Within r2SCAN+U, for its lowest face, monoclinic Y2MoO6 is found to have a specific surface energy of 0.87 J/m^2 and a surface IP of 6.51 eV.
Within r2SCAN, for its lowest face, HfTi3N4 [Cmmm] is found to have a specific surface energy of 1.50 J/m^2 and a workfunction ϕ of 2.51 eV.
As2S3 [P-1] was studied in r2SCAN+D3, for its lowest face, where its specific surface energy equals 0.19 J/m^2.
cubic SrTiO3 was studied in r2SCAN+rVV10, for its lowest face, where its specific surface energy equals 1.46 J/m^2 and its surface IP equals 6.37 eV.
Within r2SCAN, for its lowest face, Ta5Sn [Cmmm] is found to have a specific surface energy of 2.03 J/m^2 and a workfunction ϕ of 4.48 eV.
Within r2SCAN, for its lowest face, CaLaPt2 [Amm2] is found to have a specific surface energy of 0.75 J/m^2 and a workfunction ϕ of 2.50 eV.
Within r2SCAN+rVV10, for its lowest face, CaCu2Si2 [I4/mmm] is found to have a specific surface energy of 1.40 J/m^2 and a workfunction ϕ of 3.99 eV.
Tb2PdGe2 [C2/m] was studied in r2SCAN+rVV10, for its lowest face, where its specific surface energy equals 1.16 J/m^2 and its workfunction ϕ equals 3.22 eV.
Zr3O2 [R-3c] was studied in r2SCAN, for its lowest face, where its specific surface energy equals 1.66 J/m^2 and its workfunction ϕ equals 3.40 eV.
Ni6InTe2 [I4mm] was studied in r2SCAN+rVV10, for its lowest face, where its specific surface energy equals 0.55 J/m^2 and its workfunction ϕ equals 4.48 eV.
Y2CuGe [Amm2] was studied in r2SCAN+rVV10, for its lowest face, where its specific surface energy equals 1.03 J/m^2 and its workfunction ϕ equals 2.90 eV.
Within r2SCAN+rVV10, for its lowest face, Ge7Si [P-43m] is found to have a specific surface energy of 1.22 J/m^2.
Y4AsSe3 [I4/mmm] was studied in r2SCAN+rVV10, for its lowest face, where its specific surface energy equals 0.77 J/m^2 and its workfunction ϕ equals 2.75 eV.
HfSiAs [P4/nmm] was studied in r2SCAN, for its lowest face, where its specific surface energy equals 0.82 J/m^2 and its workfunction ϕ equals 5.12 eV.
Sr3NdMn2O8 [Amm2] was studied in r2SCAN, for its lowest face, where its specific surface energy equals 0.85 J/m^2 and its workfunction ϕ equals 2.07 eV.
Mg2MnWO6 [P-1] was studied in r2SCAN+U, for its lowest face, where its specific surface energy equals 1.03 J/m^2 and its surface IP equals 4.88 eV.
Eu3NbO6 [P21/c] was studied in r2SCAN, for its lowest face, where its specific surface energy equals 0.96 J/m^2 and its workfunction ϕ equals 3.16 eV.
Within r2SCAN+rVV10, for its lowest face, Ba2Ni5Ge4 [C2/m] is found to have a specific surface energy of 0.68 J/m^2 and a workfunction ϕ of 2.12 eV.
Au3F8 [P21/c] was studied in r2SCAN+rVV10, for its lowest face, where its specific surface energy equals 0.24 J/m^2 and its surface IP equals 8.20 eV.
Rb2Zn3GeAs4 [C222] was studied in r2SCAN, for its lowest face, where its specific surface energy equals 0.27 J/m^2 and its surface IP equals 1.65 eV.
TaMoN [P4/nmm] was studied in r2SCAN, for its lowest face, where its specific surface energy equals 1.43 J/m^2 and its workfunction ϕ equals 2.68 eV.
ScHfOs2 [Fm-3m] was studied in r2SCAN, for its lowest face, where its specific surface energy equals 2.60 J/m^2 and its workfunction ϕ equals 4.35 eV.
Fe5Si [P-3m1] was studied in r2SCAN, for its lowest face, where its specific surface energy equals 2.27 J/m^2 and its workfunction ϕ equals 4.76 eV.
Within r2SCAN, for its lowest face, Sc5Ru [C2/m] is found to have a specific surface energy of 1.09 J/m^2 and a workfunction ϕ of 3.09 eV.